DFT results

trigonal CdZn₅S₃Se₃ (P3m1, no. 156) by MACE-MPA-0 (machine-learned potential) → bulk modulus B0 57 GPa
tetragonal NaZnAs (100) surface (P4/nmm, no. 129), film 4.1 angstroms in thickness by GGA-PBEsol → EA 2.78 eV
rhombohedral ordered In₀.₅Ga₀.₅Te (R-3m, no. 166) by r2SCAN+rVV10 → electronic DOS in a window of about ±0.2 eV centered on the Fermi energy 0.422 states/eV per atom, mean Fermi velocity ⟨vF⟩ 8.715 10⁵ m/s
L12 LaPd3 (Pm-3m), (111) surface, 7.2 Å film by r2SCAN meta-GGA (remark: doubtful: it includes the strain energy of another functional's geometry) → surface energy σ 1.20 J/m^2
molybdenum (001) surface, film 6.3 angstroms in thickness by r2SCAN meta-GGA (remark: doubtful: it includes the strain energy of another functional's geometry) → surface energy σ 3.42 J/m^2 [measured: Mo (Im-3m): mean surface energy 1.96 J/m² (solid at melting point)]
half-Heusler titanium nickel stannide, neutral Ni self-interstitial (Niᵢ), 24-site supercell by GGA-PBE → theoretical energy gap between occupied and unoccupied states 0.000 eV
hexagonal ordered Hf₀.₅Zr₀.₅N (P-6m2, no. 187), substitutional C impurity at the N site (CN) (next to 6 Hf), 16.7% C doping by GGA-PBE → electronic DOS in a window of about ±0.4 eV centered on the Fermi energy 0.263 states/eV per atom
tetragonal PtSi₄ (P4/nbm, no. 125) by PET-OMat-S (machine-learned potential) → wavenumber of the lowest-lying optical phonon at the Brillouin zone centre (negative if imaginary) 98.74 1/cm
orthorhombic barium monosilicide (100) surface (Cmcm, no. 63), film 7.6 angstroms in thickness by SevenNet-0 (machine-learned potential) → surface energy σ 0.49 J/m^2
Ru2GeSi (P21), (001) surface, 14.3 Å film by DFT-LDA (remark: doubtful: it includes the strain energy of another functional's geometry) → surface energy σ 2.60 J/m^2
orthorhombic germanium(II) telluride (Ibam, no. 72), two-dimensional crystal, number of layers: 1 by rev-vdW-DF2 → ionization potential 4.87 eV
rutile ruthenium oxide (100) surface, film 4.5 angstroms in thickness by GGA-PBEsol → electronic DOS in a window of about ±0.2 eV centered on the Fermi energy 0.937 states/eV per atom
orthorhombic Ti₂CN (Pmmn, no. 59), substitutional Pb impurity at the Ti site (PbTi) (next to 2 C and 4 N), 25% Pb doping by r2SCAN meta-GGA → a-axis lattice constant 3.199 Å, b-axis length 4.149 Å, cell parameter along the c axis 7.993 Å, mean distance between the dopant and its 6 nearest neighbours 2.765 Å, change in average atomic volume 35.40 %
Ta2Mo2S5Te3 (Cm), P substituting for S (site 3 of 5), 1 in 10 by PBE+D3(BJ) → electronic DOS in a window of about ±0.4 eV centered on the Fermi energy 0.514 states/eV per atom
NiZnSn2, (10-10) film, about 7 Å thick by MS2 → workfunction 4.30 eV
cubic TiCo₂Mn (110) surface (Fm-3m, no. 225), film 4.0 angstroms in thickness by DFT-LDA (remark: doubtful) → spin polarisation near the Fermi level 5.50 %
rhombohedral Ti₇CN₆ (R-3m, no. 166), substitutional Zr impurity at the Ti site (ZrTi) (site 2 of 4), 14.3% Zr doping by GGA-PBE → electronic DOS in a window of about ±0.4 eV centered on the Fermi energy 0.377 states/eV per atom
hexagonal boron nitride (P-6m2, no. 187), substitutional C impurity at the N site (CN) (site 1 of 2), 12.5% C doping by DFT-LDA → net spin magnetization integrated over the cell 0.912 Bohr magnetons, largest on-site spin moment 0.355 Bohr magnetons
orthorhombic BaPbTiSnO₆ (Imm2, no. 44) by GGA-PBE (remark: doubtful) → modulus of rigidity (Hill average) 26.30 GPa, Hill Young's modulus EH 68.28 GPa, Poisson's ratio (Voigt–Reuss–Hill average) 0.298, longitudinal sound speed in the polycrystalline material 3.704 km/s, aggregate shear-wave velocity VS 1.987 km/s, θD from the mean sound velocity 267.1 K
orthorhombic PbGeSSe (100) surface (Pmn2₁, no. 31), film 6.1 angstroms in thickness by GGA-PBEsol → theoretical Eg 0.43 eV
hexagonal LaY (11-20) surface (P-6m2, no. 187), film 8.9 angstroms in thickness by vdW-DF-C09 → workfunction 2.24 eV
GeSb2STe3 (R3m) by r2SCAN+rVV10 (remark: doubtful: it includes the strain energy of another functional's geometry) → formation energy -0.12 eV per atom
palladium (111) surface, film 9.1 angstroms in thickness by PET-OMAD-S (machine-learned potential) → surface energy σ 1.55 J/m^2 [measured: Pd (fcc, Fm-3m): mean surface energy 2.1 J/m²]
MoGeSi (Fdd2) by PET-MAD-S 1.6 (machine-learned potential) → modulus of rigidity (Hill average) 126.5 GPa, Hill Young's modulus EH 304.3 GPa, Poisson's ratio (Voigt–Reuss–Hill average) 0.203, longitudinal sound speed in the polycrystalline material 6.632 km/s, aggregate shear-wave velocity VS 4.049 km/s, θD from the mean sound velocity 550.9 K
Ga2Al3As4Sb (R3m), (11-20) surface, 8.1 Å film by PBE+D4 (remark: doubtful: it includes the strain energy of another functional's geometry) → surface energy σ 0.81 J/m^2
rocksalt caesium chloride by GGA-PBE → a-axis lattice constant 7.064 Å, mass per unit volume 3.172 g cm⁻³, mean NN distance 3.532 Å, shortest interatomic distance 3.532 Å [measured: a = 7.11 Å (β (B1, rock-salt), high-temperature phase, above 730 K), density 3.23 g/cm³ (halite type, high-temperature phase)]
Sn2GeTe3Se3, sheet by PBE+D3(BJ) (remark: doubtful) → workfunction 5.16 eV
trigonal WMoSe₃Te (P3m1, no. 156) by rev-vdW-DF2 → a-axis lattice constant 3.361 Å, cell parameter along the c axis 13.29 Å
hexagonal TiMoN₂ (11-20) surface (P-6m2, no. 187), film 5.7 angstroms in thickness by GGA-PBE → workfunction 4.00 eV
rhombohedral Al₄P₂AsSb (11-20) surface (R3m, no. 160), film 4.1 angstroms in thickness by PET-MAD-S 1.6 (machine-learned potential) → surface energy σ 0.62 J/m^2
monoclinic ordered In₀.₃₇₅Ga₀.₆₂₅Sb (Pm, no. 6), neutral Sb vacancy defect (VSb) (site 6 of 8), 32-site supercell by GGA-PBE (remark: doubtful) → net spin magnetization integrated over the cell 0.335 Bohr magnetons, largest on-site spin moment 0.031 Bohr magnetons
monoclinic AlIn₂Ga₃P₆ (Cm, no. 8) by PET-MAD-S 1.6 (machine-learned potential) → modulus of rigidity (Hill average) 41.51 GPa, Hill Young's modulus EH 104.8 GPa, highest Gamma-point phonon wavenumber of the calculated cell 417.4 1/cm, formation energy referenced to the Cm phases of InGaP₂ and AlGaP₂ 11.48 meV per atom